{"compound": "MnP-type PtSi", "system": "Sn incorporated on the Si sublattice, 1 in 16", "method": "r2SCAN", "substitution energy E_sub [eV]": 0.80}
{"compound": "Ga2SeS", "space_group": "P3m1", "system": "Br incorporated on the S sublattice (site 1 of 2), 1 in 8", "method": "PBE+D3(BJ)", "substitution energy E_sub [eV]": 1.12}
{"compound": "ThSc3As4", "space_group": "Pm-3m", "system": "La incorporated on the Th sublattice, 1 in 4", "method": "PET-OMat-S (machine-learned potential)", "substitution energy E_sub [eV]": -0.03}
{"compound": "4H-SiC", "space_group": "P63mc", "system": "P incorporated on the Si sublattice (site 1 of 2), 1 in 16", "method": "PBE", "substitution energy E_sub [eV]": 2.10}
{"compound": "HfTiSe2Te2", "space_group": "Pm", "system": "As incorporated on the Te sublattice (next to 1 Hf and 2 Ti), 1 in 8", "method": "rev-vdW-DF2", "substitution energy E_sub [eV]": 0.80}
{"compound": "MgIn2HfO6", "space_group": "P-3m1", "system": "Sb substituting for Mg, 1 in 4", "method": "PET-OMat-S (machine-learned potential)", "substitution energy E_sub [eV]": 2.73}
{"compound": "ScAl3N4", "space_group": "Cm", "system": "Mg substituting for Sc (site 2 of 2), 1 in 4", "method": "MACE-MPA-0 (machine-learned potential)", "substitution energy E_sub [eV]": 1.93}
{"compound": "GaP", "space_group": "R3m", "system": "Sn incorporated on the Ga sublattice, under +1.6% of biaxial strain in the (111) plane, 1 in 16", "method": "PBE", "substitution energy E_sub [eV]": 1.74}
{"compound": "PtInGa", "space_group": "F-43m", "system": "Ag substituting for In, 1 in 8", "method": "optB88-vdW", "remark": "doubtful: it includes the strain energy of another functional's geometry", "substitution energy E_sub [eV]": 0.67}
{"compound": "TiMoN", "space_group": "C2/c", "system": "S substituting for N, 1 in 10", "method": "r2SCAN", "remark": "doubtful: it includes the strain energy of another functional's geometry", "substitution energy E_sub [eV]": 2.09}
{"compound": "GaIn3N4", "space_group": "P-43m", "system": "Cd incorporated on the Ga sublattice, 1 in 4", "method": "PBE", "substitution energy E_sub [eV]": 2.86}
{"compound": "GeSi9", "space_group": "R3m", "system": "P substituting for Si (site 4 of 9), 1 in 27", "method": "LDA", "remark": "doubtful: it includes the strain energy of another functional's geometry", "substitution energy E_sub [eV]": 0.20}
{"compound": "r-TiAl2", "system": "Hf incorporated on the Ti sublattice, 1 in 8", "method": "PBEsol", "substitution energy E_sub [eV]": 0.10}
{"compound": "CoAl", "space_group": "R-3m", "system": "Ga substituting for Co, 1 in 16", "method": "PBEsol", "substitution energy E_sub [eV]": 0.36}
{"compound": "Ga5Al2PAs6", "space_group": "Cm", "system": "Sn incorporated on the Al sublattice (site 2 of 2), 1 in 6", "method": "PBE", "substitution energy E_sub [eV]": 1.62}
{"compound": "zincblende AlP", "space_group": "F-43m", "system": "Se incorporated on the P sublattice, 1 in 27", "method": "PBE", "substitution energy E_sub [eV]": 0.48}
{"compound": "TiSiO4", "space_group": "P321", "system": "Ga substituting for Si, 1 in 6", "method": "PBEsol", "substitution energy E_sub [eV]": 5.59}
{"compound": "3R-WS2", "space_group": "R3m", "system": "P substituting for S (site 1 of 2), 1 in 24", "method": "PBE+D3(BJ)", "substitution energy E_sub [eV]": 1.73}
{"compound": "ThOs2Si2", "space_group": "I4/mmm", "system": "Co incorporated on the Os sublattice, 1 in 10", "method": "r2SCAN+rVV10", "substitution energy E_sub [eV]": 0.21}
{"compound": "HfSiC2", "space_group": "P3m1", "system": "Al incorporated on the Si sublattice (site 3 of 3), 1 in 9", "method": "PET-OMat-S+D3(BJ) (machine-learned potential)", "substitution energy E_sub [eV]": 0.67}
{"compound": "BiSb3Se6", "system": "Ti incorporated on the Sb sublattice (site 1 of 3) in a sheet, 1 in 6", "method": "LDA", "remark": "doubtful: it includes the strain energy of another functional's geometry", "substitution energy E_sub [eV]": -1.76}
{"compound": "AlN", "space_group": "F-43m", "system": "Se substituting for N, 1 in 27", "method": "r2SCAN", "substitution energy E_sub [eV]": 5.62}
{"compound": "ZrSnSe4", "space_group": "P2/m", "system": "In incorporated on the Sn sublattice, 1 in 4", "method": "r2SCAN", "remark": "doubtful: it includes the strain energy of another functional's geometry", "substitution energy E_sub [eV]": -0.03}
{"compound": "HfPtS2Se2", "space_group": "Pm", "system": "Br incorporated on the Se sublattice (next to 2 Hf and 1 Pt), 1 in 8", "method": "r2SCAN+D3(BJ)", "substitution energy E_sub [eV]": -0.31}